Simulation summary

- amorphous SiO$_{2}$ with 4.1 OH per 100 Å² of surface, reaction [C4H10O3P]* + Ru(dmbd)(CO)3 → [C4H10O3P]Ru(dmbd)(CO)2* + CO (Ru(dmbd)(CO)3 = tricarbonyl(2,3-dimethylbutadiene)ruthenium) at a full inhibitor layer of butylphosphonic acid (bound by BuPO3H2 + OH* → PC4H10O3* + H2O; 3.4 per nm²), less one molecule per cell,, 1.45 nm² cell, gas at 10 Pa: transition-state theory on ωB97M-V//r2SCAN+rVV10 (remark: not checked against measurements; one patch of a glass that a learned potential made; the reference layer relaxed to a lower form; the slab has a lower form; with estimated vibrations) Arrhenius activation energy of desorption of the gaseous product (250 °C) 0.16 eV, log10 of the rate constant of desorption of the gaseous product in s⁻¹ (250 °C) 11.5